DFT results

InP, C-on-P substitution paired with a P monovacancy, charge 0, C1 symmetry
functional: PBEsol at r2SCAN's lattice
average distance between the defect C and its 3 neighbouring In atoms in a supercell of 64 lattice sites sampled at a single k-point: 2.211 angstrom